r2SCAN gives Sn for Si in plane 3 (site 1, with 4 Si as neighbours) at a contact of amorphous Ti0.50Si0.50 on Si, sample 7 a volume added by the dopant of 8.15 Å³, an energy left once the dopant is taken out of -3e-05 eV and a volume change left once the dopant is taken out, in size of 0.12 Å³.
r2SCAN predicts that the Se_Si defect coordinated to 1 Ge and 3 Si at site 1 in plane 5 of Si₀.₅Ge₀.₅/a-Ti₀.₃₃(Si,Ge)0.67 junction sample 4 has a volume added by the dopant of 8.41 Å³, an energy left once the dopant is taken out of 0.0011 eV and a volume change left once the dopant is taken out, in size of 0.24 Å³.
r2SCAN predicts that As_Ge at the a-Ti₀.₅₀(Si,Ge)0.50/Si₀.₅Ge₀.₅ contact (plane 2, site 1, 2 Ge + 2 Si neighbours, sample 2) has a volume added by the dopant of 2.64 Å³, an energy left once the dopant is taken out of 0.00058 eV and a volume change left once the dopant is taken out, in size of 0.23 Å³.
r2SCAN gives P for Si in plane 5 (site 1, with 4 Si as neighbours) at a contact of amorphous Ti0.50Si0.50 on Si, sample 17 a volume added by the dopant of -1.19 Å³, an energy left once the dopant is taken out of -3e-05 eV and a volume change left once the dopant is taken out, in size of 0.076 Å³.
r2SCAN gives P in a void of the film (site 2, with 1 Ti, 3 Ge and 3 Si as neighbours) at a contact of amorphous Ti0.33(Si,Ge)0.67 on Si0.5Ge0.5, sample 4 a volume added by the dopant of 4.55 Å³, an energy left once the dopant is taken out of 0.0016 eV and a volume change left once the dopant is taken out, in size of 0.11 Å³.
r2SCAN predicts that an amorphous Ti₀.₅₀(Si,Ge)0.50 contact on Si₀.₅Ge₀.₅ (sample 3) with S next to 1 Ti, 3 Ge and 2 Si atoms at void site 1 of the film has a volume added by the dopant of 35.2 Å³, an energy left once the dopant is taken out of -0.0010 eV and a volume change left once the dopant is taken out, in size of 1.1 Å³.
r2SCAN predicts that the B_Ge substitutional defect with 3 Ti, 1 Ge and 1 Si nearest neighbors at site 3 in plane 1 of Si₀.₅Ge₀.₅/a-Ti₀.₅₀(Si,Ge)0.50 interface sample 13 has a volume added by the dopant of -6.20 Å³, an energy left once the dopant is taken out of 0.00064 eV and a volume change left once the dopant is taken out, in size of 0.14 Å³.
r2SCAN gives Sb for Si in the film (site 1, with 3 Ti and 2 Si as neighbours) at a contact of amorphous Ti0.50Si0.50 on Si, sample 7 a volume added by the dopant of 6.85 Å³, an energy left once the dopant is taken out of 0.0015 eV and a volume change left once the dopant is taken out, in size of 0.038 Å³.